Task: estimate the transition-state theory on optB88-vdW//r²SCAN+rVV10 result for MoO2Cl2 adsorbed on a full inhibitor layer of (dimethylamino)trimethylsilane (bound by SiMe3(NMe2) → SiC5H14N* + ½ H2; 2.2 per nm²), less one molecule per cell, on Ru(10-10) (clean surface) (0.92 nm² supercell) (remark: not checked against measurements; its electronic state is in doubt; r2SCAN+rVV10's magnetism here may be an artefact; with estimated vibrations).
Answer: Arrhenius activation energy of molecular desorption (400 °C) 3.53 eV, log10 of the rate constant of molecular desorption in s⁻¹ (250 °C) -16.7, log10 of the rate constant of molecular desorption in s⁻¹ (400 °C) -9.1 and log10 of the rate constant of molecular desorption in s⁻¹ (550 °C) -4.3

Task: estimate the transition-state theory on HSE06-D3(BJ)//r²SCAN+rVV10 result for (cyclopentadienyl)indium adsorbed on a full inhibitor layer of (dimethylamino)trimethylsilane (bound by SiMe3(NMe2) + H* → SiC3H9* + C2H7N; 2.7 per nm²), less one molecule per cell, on amorphous Al2O3 with 7.2 OH per nm² (1.11 nm² cell) (remark: not checked against measurements; one patch of a glass that a learned potential made; the slab has a lower form; with estimated vibrations).
Answer: Arrhenius activation energy of molecular desorption (250 °C) 0.88 eV, log10 of the rate constant of molecular desorption in s⁻¹ (150 °C) 5.6, log10 of the rate constant of molecular desorption in s⁻¹ (250 °C) 7.6 and log10 of the rate constant of molecular desorption in s⁻¹ (350 °C) 9.0

Q: What does transition-state theory on optB88-vdW//r²SCAN+rVV10 give for MoCl5 adsorbed on a full inhibitor layer of 3-hexyne (bound by hexyne + H* → C6H11*; 2.8 per nm²) on wurtzite CoO(0001) with 5.7 bridging OH per nm² (a model of cobalt's native oxide) (1.40 nm² cell) (remark: not checked against measurements; the adsorbed precursor is ionized, so this holds only at about one per cell; this method nearly closes the oxide's gap; with estimated vibrations)?
A: The Arrhenius activation energy of molecular desorption (400 °C) is 1.10 eV, the log10 of the rate constant of molecular desorption in s⁻¹ (250 °C) is 5.9, the log10 of the rate constant of molecular desorption in s⁻¹ (400 °C) is 8.3 and the log10 of the rate constant of molecular desorption in s⁻¹ (550 °C) is 9.8.

Task: estimate the transition-state theory on HSE06-D3(BJ)//r²SCAN+rVV10 result for bis(ethylbenzene)molybdenum adsorbed on Cl-terminated Si(100)-(2×1), one Cl per surface dimer atom (1.18 nm² supercell) (remark: not checked against measurements; a structure isn't fully relaxed; an electron probably moves on adsorption; its electronic state is in doubt).
Answer: Arrhenius activation energy of molecular desorption (250 °C) 0.93 eV, log10 of the rate constant of molecular desorption in s⁻¹ (150 °C) 7.0, log10 of the rate constant of molecular desorption in s⁻¹ (250 °C) 9.1, log10 of the rate constant of molecular desorption in s⁻¹ (350 °C) 10.6 and log10 of the rate constant of molecular desorption in s⁻¹ (450 °C) 11.6

Task: estimate the transition-state theory on r²SCAN+rVV10 result for tricarbonyl(trimethylenemethane)ruthenium adsorbed on a full inhibitor layer of butylphosphonic acid (bound by BuPO3H2 + OH* → PC4H10O3* + H2O; 3.4 per nm²), less one molecule per cell, on amorphous MoO3 with 4.1 OH per nm² (a model of molybdenum's native oxide) (1.46 nm² cell) (remark: not checked against measurements; a structure isn't fully relaxed; one patch of a glass that a learned potential made; the reference layer relaxed to a lower form; with estimated vibrations).
Answer: Arrhenius activation energy of molecular desorption (250 °C) 0.50 eV, log10 of the prefactor of molecular desorption in s⁻¹ (250 °C) 17.6, log10 of the rate constant of molecular desorption in s⁻¹ (150 °C) 11.6 and log10 of the rate constant of molecular desorption in s⁻¹ (250 °C) 12.7

Q: What does transition-state theory on r²SCAN+rVV10 give for bis(ethylcyclopentadienyl)ruthenium adsorbed on bare Cu(100) (1.01 nm² cell) (remark: crowded by its periodic images)?
A: The Arrhenius activation energy of molecular desorption (250 °C) is 1.14 eV, the log10 of the prefactor of molecular desorption in s⁻¹ (250 °C) is 17.1, the log10 of the rate constant of molecular desorption in s⁻¹ (150 °C) is 3.5, the log10 of the rate constant of molecular desorption in s⁻¹ (250 °C) is 6.1, the log10 of the rate constant of molecular desorption in s⁻¹ (350 °C) is 7.9 and the log10 of the rate constant of molecular desorption in s⁻¹ (450 °C) is 9.1.

Task: estimate the transition-state theory on optB88-vdW//r²SCAN+rVV10 result for (cyclopentadienyl)indium adsorbed on a full inhibitor layer of (dimethylamino)trimethylsilane (bound by SiMe3(NMe2) + H* → SiC3H9* + C2H7N; 2.5 per nm²) on amorphous HfO2 with 6.7 OH per nm² (1.19 nm² cell) (remark: not checked against measurements; one patch of a glass that a learned potential made; with estimated vibrations).
Answer: Arrhenius activation energy of molecular desorption (250 °C) 0.70 eV, log10 of the rate constant of molecular desorption in s⁻¹ (150 °C) 7.8, log10 of the rate constant of molecular desorption in s⁻¹ (250 °C) 9.4 and log10 of the rate constant of molecular desorption in s⁻¹ (350 °C) 10.5

Q: What does transition-state theory on optB88-vdW//r²SCAN+rVV10 give for RuO4 adsorbed on (110) face of tungsten with a half monolayer of atomic oxygen adsorbed in threefold hollow positions (2×1 periodicity) (1.13 nm² supercell) (remark: not checked against measurements; a bond of the adsorbed molecule is much longer than in the gas; includes a rearrangement of the surface)?
A: The Arrhenius activation energy of molecular desorption (250 °C) is 6.46 eV, the log10 of the rate constant of molecular desorption in s⁻¹ (150 °C) is -59.5, the log10 of the rate constant of molecular desorption in s⁻¹ (250 °C) is -44.7, the log10 of the rate constant of molecular desorption in s⁻¹ (350 °C) is -34.8 and the log10 of the rate constant of molecular desorption in s⁻¹ (450 °C) is -27.6.

Task: estimate the transition-state theory on ωB97M-V//r²SCAN+rVV10 result for bis(ethylcyclopentadienyl)ruthenium adsorbed on a full inhibitor layer of (dimethylamino)dimethyl(octyl)silane (bound by SiMe2(nOct)(NMe2) + H* → SiC10H23* + C2H7N; 2.8 per nm²), less one molecule per cell, on non-crystalline SiO2 with 4.1 surface OH groups per square nanometer (1.45 nm² supercell) (remark: not checked against measurements; a better pose may have been missed; one patch of a glass that a learned potential made; the reference layer relaxed to a lower form; the slab has a lower form; with estimated vibrations).
Answer: Arrhenius activation energy of molecular desorption (250 °C) 0.87 eV, log10 of the rate constant of molecular desorption in s⁻¹ (150 °C) 7.8, log10 of the rate constant of molecular desorption in s⁻¹ (250 °C) 9.9 and log10 of the rate constant of molecular desorption in s⁻¹ (350 °C) 11.2

Task: estimate the transition-state theory on ωB97M-V//r²SCAN+rVV10 result for H2 adsorbed on hydroxylated monoclinic ZrO2(-111), with 4.5 bridging OH per nm², carrying the product of O-H* + Ru(dmpd)2 → O-Ru(dmpd)* + Hdmpd (1.33 nm² supercell) (remark: not checked against measurements; includes a rearrangement of the surface; the precursor's own reaction is doubtful).
Answer: Arrhenius activation energy of molecular desorption (250 °C) 0.39 eV, log10 of the rate constant of molecular desorption in s⁻¹ (150 °C) 11.1, log10 of the rate constant of molecular desorption in s⁻¹ (250 °C) 12.0, log10 of the rate constant of molecular desorption in s⁻¹ (350 °C) 12.6 and log10 of the rate constant of molecular desorption in s⁻¹ (450 °C) 13.0

Task: estimate the transition-state theory on optB88-vdW//r²SCAN+rVV10 result for MoO2Cl2 adsorbed on a full inhibitor layer of butanethiol (bound by BuSH → C4H9S* + ½ H2; 5.0 per nm²) on (110) face of molybdenum with a half monolayer of atomic oxygen adsorbed in threefold hollow positions (2×1 periodicity) (1.82 nm² supercell) (remark: not checked against measurements; with estimated vibrations).
Answer: Arrhenius activation energy of molecular desorption (400 °C) 0.64 eV, log10 of the rate constant of molecular desorption in s⁻¹ (250 °C) 10.2, log10 of the rate constant of molecular desorption in s⁻¹ (400 °C) 11.6 and log10 of the rate constant of molecular desorption in s⁻¹ (550 °C) 12.5

Q: What does transition-state theory on ωB97M-V//r²SCAN+rVV10 give for tricarbonyl(2,3-dimethylbutadiene)ruthenium adsorbed on amorphous Si2N2O (1.7 NH2/nm², 3.4 OH/nm², 3.4 NH/nm²) (1.18 nm² supercell) (remark: not checked against measurements; one patch of a glass that a learned potential made; the slab has a lower form)?
A: The Arrhenius activation energy of molecular desorption (250 °C) is 0.78 eV, the log10 of the rate constant of molecular desorption in s⁻¹ (150 °C) is 9.4, the log10 of the rate constant of molecular desorption in s⁻¹ (250 °C) is 11.2 and the log10 of the rate constant of molecular desorption in s⁻¹ (350 °C) is 12.3.

Q: What does transition-state theory on rev-vdW-DF2//r²SCAN+rVV10 give for MoCl5 adsorbed on a full inhibitor layer of trimethoxy(propyl)silane (bound by Si(nPr)(OMe)3 + H* → SiC5H13O2* + CH4O; 1.6 per nm²), less one molecule per cell, on non-crystalline Ta2O5 with 4.7 surface OH groups per square nanometer (1.27 nm² supercell) (remark: not checked against measurements; one patch of a glass that a learned potential made; the slab has a lower form; with estimated vibrations)?
A: The Arrhenius activation energy of molecular desorption (400 °C) is 1.21 eV, the log10 of the rate constant of molecular desorption in s⁻¹ (250 °C) is 6.0, the log10 of the rate constant of molecular desorption in s⁻¹ (400 °C) is 8.6 and the log10 of the rate constant of molecular desorption in s⁻¹ (550 °C) is 10.3.

Q: What does transition-state theory on r²SCAN+rVV10 give for MoCl5 adsorbed on a full inhibitor layer of butanethiol (bound by BuSH → C4H9S* + H*; 3.6 per nm²) on clean (111) face of CoSi2 exposing a Si-Co-Si triple layer (1.10 nm² supercell) (remark: not checked against measurements; each molecule is taken to wait as the bound ion; the adsorbed precursor is ionized, so this holds only at about one per cell; with estimated vibrations)?
A: The Arrhenius activation energy of molecular desorption (400 °C) is 1.65 eV, the log10 of the prefactor of molecular desorption in s⁻¹ (400 °C) is 16.8, the log10 of the rate constant of molecular desorption in s⁻¹ (250 °C) is 0.9, the log10 of the rate constant of molecular desorption in s⁻¹ (400 °C) is 4.5 and the log10 of the rate constant of molecular desorption in s⁻¹ (550 °C) is 6.7.

Q: What does transition-state theory on rev-vdW-DF2//r²SCAN+rVV10 give for (cyclopentadienyl)tris(dimethylamido)hafnium adsorbed on bare TiC(100) (1.21 nm² cell) (remark: not checked against measurements)?
A: The Arrhenius activation energy of molecular desorption (250 °C) is 1.21 eV, the log10 of the rate constant of molecular desorption in s⁻¹ (150 °C) is 8.6 and the log10 of the rate constant of molecular desorption in s⁻¹ (250 °C) is 11.4.

Q: What does transition-state theory on rev-vdW-DF2//r²SCAN+rVV10 give for tetrakis(ethylmethylamido)hafnium adsorbed on TiN(111) slab with NH groups filling all the positions that would continue the N sublattice (1.47 nm² supercell) (remark: not checked against measurements)?
A: The Arrhenius activation energy of molecular desorption (250 °C) is 0.73 eV, the log10 of the rate constant of molecular desorption in s⁻¹ (150 °C) is 11.1 and the log10 of the rate constant of molecular desorption in s⁻¹ (250 °C) is 12.8.

Q: What does transition-state theory on HSE06-D3(BJ)//r²SCAN+rVV10 give for H2O adsorbed on a full inhibitor layer of 1,2,4-triazole (bound by triazole + NH2* → C2H2N3* + NH3; 3.4 per nm²) on amorphous Si3N4 with surface densities of 4.3 NH2 and 4.3 NH per nm² (1.16 nm² supercell) (remark: r2SCAN+rVV10 missed its lab check on layers' densities and losses; one patch of a glass that a learned potential made; the slab has a lower form)?
A: The Arrhenius activation energy of molecular desorption (250 °C) is 0.57 eV, the log10 of the rate constant of molecular desorption in s⁻¹ (150 °C) is 9.7, the log10 of the rate constant of molecular desorption in s⁻¹ (250 °C) is 11.1, the log10 of the rate constant of molecular desorption in s⁻¹ (350 °C) is 11.9 and the log10 of the rate constant of molecular desorption in s⁻¹ (450 °C) is 12.5.

Q: What does transition-state theory on optB88-vdW//r²SCAN+rVV10 give for bis(ethylcyclopentadienyl)ruthenium adsorbed on a full inhibitor layer of aniline (bound by aniline + OH* → C6H6N* + H2O; 4.3 per nm²) on non-crystalline InGaZnO4 with 6.9 surface OH groups per square nanometer (1.16 nm² supercell) (remark: not checked against measurements; one patch of a glass that a learned potential made; the slab has a lower form; with estimated vibrations)?
A: The Arrhenius activation energy of molecular desorption (250 °C) is 0.90 eV, the log10 of the rate constant of molecular desorption in s⁻¹ (150 °C) is 7.4, the log10 of the rate constant of molecular desorption in s⁻¹ (250 °C) is 9.5 and the log10 of the rate constant of molecular desorption in s⁻¹ (350 °C) is 10.9.

Task: estimate the transition-state theory on optB88-vdW//r²SCAN+rVV10 result for MoCl5 adsorbed on a full inhibitor layer of butanethiol (bound by BuSH + OH* → C4H9S* + H2O; 3.8 per nm²), less one molecule per cell, on disordered RuO2/Ru(0001) with 3.8 OH nm⁻², a stand-in for ruthenium's native oxide (1.57 nm² supercell) (remark: not checked against measurements; it binds more strongly between the inhibitors; its electronic state is in doubt; one patch of a glass that a learned potential made; rates may be too high at low temperature; the adsorbed precursor is ionized, so this holds only at about one per cell; the reference layer relaxed to a lower form; with estimated vibrations).
Answer: Arrhenius activation energy of molecular desorption (400 °C) 1.09 eV, log10 of the rate constant of molecular desorption in s⁻¹ (250 °C) 6.3, log10 of the rate constant of molecular desorption in s⁻¹ (400 °C) 8.7 and log10 of the rate constant of molecular desorption in s⁻¹ (550 °C) 10.2

Q: What does transition-state theory on optB88-vdW//r²SCAN+rVV10 give for pyridine adsorbed on clean c-TaN(100), distorted (1.54 nm² supercell) (remark: not checked against measurements; a structure isn't fully relaxed; its electronic state is in doubt; the ideal slab's distortion is peculiar to this cell)?
A: The Arrhenius activation energy of molecular desorption (250 °C) is 2.23 eV, the log10 of the rate constant of molecular desorption in s⁻¹ (150 °C) is -8.0, the log10 of the rate constant of molecular desorption in s⁻¹ (250 °C) is -2.9, the log10 of the rate constant of molecular desorption in s⁻¹ (350 °C) is 0.5 and the log10 of the rate constant of molecular desorption in s⁻¹ (450 °C) is 3.0.